Computed values

Crystal  Space group  Method  Result
Li2SiF6  P21212  DFT-HSE06  computed band gap 10.86 eV
K2Te3  Cmc21  r²SCAN+rVV10  shear modulus 11 GPa; Young's modulus 27 GPa
Ni₃Mg₄O₈  I4/mmm  DFT-r2SCAN  largest atomic moment 1.56 μB; magnetisation 0.00 T; lead of parallel spins over the best other order -197 meV per magnetic atom
Ti2BS  P63/mmc  DFT-PBE  shear modulus 115 GPa; Young's modulus 276 GPa